1. Pd7MoSe16 (R-3): r²SCAN+rVV10 E_form -0.31 eV atom⁻¹